sodalite-type Ca4Al6O13(100)/tetragonal Cu2HgSiTe4(001) interface by r²SCAN+rVV10 with HSE06 band edges -> valence offset (film less substrate) -2.36 eV, conduction offset (film less substrate) 2.54 eV
tetragonal Zr3Si(100)/TiO2(112) (I41/amd) interface by r²SCAN+rVV10 (remark: this method failed a lab check: work of separation) -> work of separation 2.23 J/m²
β-Ga2O3(100) with a MoNi3 overlayer by r²SCAN with HSE06 band edges (remark: this method failed its lab check) -> electron barrier 0.50 eV, hole barrier 3.69 eV
MoO3/PtO2 van der Waals heterostructure by HSE06 with r²SCAN's spin-orbit shift -> calculated lower sheet's gap 3.429 eV, calculated upper sheet's gap 3.037 eV
chlorine in an interstitial site at the 4H-SiC(000-1)/TiC(111) interface, sheet concentration of 3.05×10¹⁴ atoms/cm² by DFT-HSE06 (remark: a lone dopant may differ; an idealized interface; the same calculation in r2SCAN failed its lab check on Si and Ge) -> energy relative to the main interface site (as an interstitial, in the interior of 4H-SiC) 3.87 eV, energy relative to the main interface site (as an interstitial, in the interface) 0.00 eV, energy relative to the main interface site (as an interstitial, in the interior of TiC) -0.03 eV
cubic CuI(110)/tetragonal CdSnP2(110) interface by DFT-HSE06 (remark: not checked against measurements) -> valence offset (film less substrate) 0.23 eV, conduction offset (film less substrate) 1.57 eV
RuB2 on SiGe(110) by DFT-r2SCAN -> interface energy 1.03 J/m²
Pd(111) on TeO2(100) (paratellurite structure) by r²SCAN+rVV10 with HSE06 band edges -> electron barrier 2.31 eV
cubic Pd3Sn(110)/L21 Co2FeAl(110) interface by r²SCAN+rVV10 -> work of separation 3.72 J/m², shortest distance across 2.48 Å, contact potential -0.54 eV
hexagonal Hf(0001)/tetragonal HfO2(101) interface by r²SCAN+rVV10 (remark: this method failed a lab check: work of separation) -> work of separation 2.26 J/m²
Si(001) with a RhPb2 overlayer by DFT-r2SCAN -> interface energy 0.37 J/m²
Fm-3m PtIn2(111) on Pm-3m ScPt3(110) by r²SCAN+rVV10 -> work of separation 3.31 J/m², shortest distance across 2.65 Å, contact potential -0.60 eV
hexagonal Cr2AlC(0001) contact to hexagonal BaAgP(10-10) by r²SCAN+rVV10 with HSE06 band edges (remark: this method failed a lab check: a barrier's change between two metals on one substrate) -> electron barrier 0.60 eV, hole barrier 0.13 eV
AlSb/In0.1875Ga0.8125Sb on GaSb(001) by HSE06 + spin-orbit coupling -> electron barrier from the first layer into the second -0.521 eV, hole barrier from the first layer into the second -0.510 eV, calculated first layer's gap 1.456 eV, calculated second layer's gap 0.425 eV
tetragonal SrMoO4(001)/tetragonal InGaP2(001) [zincblende (100)] interface by r²SCAN+rVV10 with HSE06 band edges -> valence offset (film less substrate) -3.92 eV, conduction offset (film less substrate) -0.52 eV
I41/amd YSi2(103) on P63/mmc Ti3Al(10-10) by r²SCAN+rVV10 -> work of separation 2.88 J/m², shortest distance across 2.38 Å, contact potential 0.07 eV